Compound, Symmetry, System, Functional, Remark, Result
a-Ta2O5 with an OH site density of 4.7 sites/nm², -, "HfCl4 adsorbed on a full inhibitor layer of butanethiol (bound by BuSH + OH* → C4H9S* + H2O; 3.1 per nm²), less one molecule per cell,, surface cell area 1.27 nm²", transition-state theory on r²SCAN+rVV10, not checked against measurements; one patch of a glass that a learned potential made; the slab has a lower form; with estimated vibrations, "Ea(molecular desorption, 250 °C) in the Arrhenius rate law 1.80 eV; log10 of the pre-exponential factor for molecular desorption in s⁻¹ at 250 °C 17.3; decadic logarithm of the molecular desorption rate constant in s⁻¹ at 150 °C -4.2; decadic logarithm of the molecular desorption rate constant in s⁻¹ at 250 °C 0.0; decadic logarithm of the molecular desorption rate constant in s⁻¹ at 350 °C 2.7"
the reaction Ni(dmap)2* → Ni(CH3N(CH2)CH2CH(CH3)O)(dmap)* + H* on Ni-terminated δ-Ni2Si(100) (axes b < a < c), -, dmap: 1-dimethylamino-2-propoxide, harmonic transition-state theory on rev-vdW-DF2, this method missed its lab check on barriers, "log₁₀ of the forward rate constant kf (s⁻¹) at 200 °C 2.4; log₁₀ of the forward rate constant kf (s⁻¹) at 300 °C 4.2; log₁₀ of the forward rate constant kf (s⁻¹) at 400 °C 5.5; lg(k_rev/s⁻¹) at 300 °C, site-normalised, unit coverages -1.3; log₁₀ of the surface reaction probability per collision from the gas phase at 300 °C 0.0"
CH2CH* dissociation to C2H2* + H* at the (111) surface of copper, -, -, r²SCAN+rVV10//rev-vdW-DF2, the same calculation in rev-vdW-DF2 missed its lab check, activation energy from the adsorbed reactant 0.72 eV
bare TiN(100), -, "reaction imidazole → N2C3H3* + H* (by N-H scission, with the H going to the surface's N), 1.16 nm² cell", optB88-vdW//r²SCAN+rVV10, r2SCAN+rVV10 missed its lab check on barriers, ETS relative to the separated reactants -0.17 eV
an O vacancy near the interface of amorphous ZrO2 on amorphous Al2O3, -, "5.2 Å into the amorphous Al2O3 from interface 2, at a site bonded to 3 Al", HSE06, one site in one model; a metastable level; a lower structure may be missing; this method missed its lab check; includes rebonding, "energy of the vertical +1 → +2 charge transition level measured from the valence band edge of amorphous ZrO2 0.99 eV; E(q = +2, geometry of q = +1) − E(q = +2, relaxed geometry) 3.10 eV; total mass-weighted displacement, +2/+1 12.7 amu^½ Å"
Ge(001)-2x1:H, -, "reaction SiCl2(g) + H* → SiHCl2* (insertion in a surface bond) at a surface Ge atom, 2.56 nm² supercell", rev-vdW-DF2//r²SCAN+rVV10, not checked against measurements, "energy of adsorption before reaction, with negative values for bound states -0.63 eV; energy change on going from the separated reactants to the product -1.87 eV"
Rh2Si-terminated MnP-type RhSi(101) / 2.6 O atoms per nm² / Rh2Si-terminated MnP-type RhSi(101) junction, -, "stacking from bottom to top, close-packed rows parallel, leads aligned", r2SCAN, an idealized interface; a lower structure may exist, "Bader charge transfer per unit area, O (positive when the O donates electrons) -4.1 e/nm²"
Li adatom on free-standing 1H-MoS2 monolayer with a Mo monovacancy, -, -, RPBE on r²SCAN+rVV10 geometries, the same calculation in r2SCAN+rVV10 missed its lab check, "E_sheet + E_free atom − E_sheet+atom at the most stable site 3.97 eV; energy at the penetration transition state, referenced to the free atom -3.30 eV; most favorable site energy, adatom on the perfect sheet as reference -2.57 eV; energy change from an adatom on the pristine sheet to the transition state for crossing the sheet -1.89 eV"
the aqueous cleavage of the Si-O bond of Si(OSiH3)2(OH)-OSiH3 (a cluster model of SiO2) by H3PO4 with H3O⁺, -, "3 further explicit waters, etchant at 1 mol/L, its parts already together, associative path", LC-ωPBE-D3(BJ)/SMD//B3LYP-D4, "this method missed its lab check; in ωB97M-V/SMD it lies below a neighboring minimum, so is no barrier from that side", ΔG‡ for Si-O bond cleavage via TS3 measured from the separated reactants at 25 °C 57.8 kJ/mol
Ru(dmbd)(CO) adsorbed on Ru(10-11), -, "dmbd: 2,3-dimethylbutadiene", optB88-vdW//rev-vdW-DF2, the same calculation in rev-vdW-DF2 missed its lab check, "formation energy ΔEf with respect to solid ruthenium and gaseous CH4, H2O and H2 4.63 eV"
amorphous InGaZnO4 cooled from the melt at 270 K/ps, -, "O atom (bonded to 2 In and 2 Ga; 3.36 Å from the defect) at interstitial H (charge +1; as a hydroxyl; nearest metals Ga at 2.4 Å, In at 2.6 Å, In at 2.8 Å, Zn at 2.9 Å and Ga at 3.1 Å)", r2SCAN, "not checked against measurements; a learned potential made the glass; without the cell's charged background, about 0.2 eV higher per unit of positive charge; with the core hole its sign may differ", "O 1s binding energy shift in the initial-state approximation, relative to the O mean in the pristine film -0.12 eV; change in the atom's initial-state O 1s binding energy on introducing the defect 0.06 eV"
a free-standing (111) film of 5 cation layers cut from cubic P-43m HfO2, -, "bare, held to its symmetry", one-shot HSE06 on r²SCAN+rVV10 orbitals and geometries, this method missed its lab check; keeps its phase only while its symmetry is held; the k-mesh can miss a band edge, bulk-referenced ionization potential on the side with the higher vacuum level 8.43 eV; bulk-referenced IP of the surface with the lower vacuum energy 8.38 eV
zirconium(III) nitride (ZrN), "Fm-3m, No. 225", "Ni diffusion by exchange with a vacancy, occupying the Zr lattice site, associated with a missing Zr atom", optB86b-vdW on r²SCAN geometries, not checked against measurements, impurity–vacancy binding energy (positive if attractive) 0.02 eV
BC on Si-terminated tetragonal MoSi2(112), -, -, rev-vdW-DF2, -, minimum adsorbate–surface B–Si distance 1.92 angstrom; minimum adsorbate–surface B–Mo distance 2.29 angstrom; minimum adsorbate–surface C–Si distance 1.88 angstrom; minimum adsorbate–surface C–Mo distance 2.31 angstrom; B–C bond length in the adsorbate 1.47 angstrom
a-SiO2 with an OH site density of 4.1 sites/nm², -, "tetrakis(dimethylamido)hafnium adsorbed on a full inhibitor layer of dichlorodimethylsilane (bound by SiMe2Cl2 + H* → SiC2H6Cl* + HCl; 2.8 per nm²), less one molecule per cell,, surface cell area 1.45 nm²", transition-state theory on HSE06-D3(BJ)//r²SCAN+rVV10, not checked against measurements; one patch of a glass that a learned potential made; the slab has a lower form; with estimated vibrations, "Ea(molecular desorption, 250 °C) in the Arrhenius rate law 0.80 eV; decadic logarithm of the molecular desorption rate constant in s⁻¹ at 150 °C 9.6; decadic logarithm of the molecular desorption rate constant in s⁻¹ at 250 °C 11.4; decadic logarithm of the molecular desorption rate constant in s⁻¹ at 350 °C 12.6"
Si adsorbed on free-standing single-layer 2H-MoS2, -, -, dielectric-dependent range-separated hybrid r²SCAN, such values missed their lab check, charge-state transition level (0/-) referenced to the VBM 2.85 eV; charge-state transition level (0/-) under the CBM -0.09 eV; (0/-1) transition level referenced to vacuum -3.81 eV